First-principles data

Formula, Case, Functional, Remark, "Removal energy at the easiest site found, with any ligands taken from the surface [eV]"
"GaN(10-10), with one F on each top Ga and one H on each top N, after adsorbing 2.0 HF per nm²", "removal of one surface atom as GaF3(g), 0.99 nm² cell", rev-vdW-DF2//r2SCAN+rVV10, not checked against measurements; an upper bound, 3.12